Calculated properties

La-Sn-Pb compound LaSn$_{2}$Pb (space group P4/mmm); PBE+D3(BJ) (remark: doubtful: it includes the strain energy of another functional's geometry); alloy formation enthalpy from the Pm$\bar{3}$m parent compounds LaSn$_{3}$ and LaPb$_{3}$ 7.987 meV/atom